Computed values

According to DFT-r2SCAN, SrCuSb (space group P-6m2) has a room-temperature resistivity of 62 μΩ cm.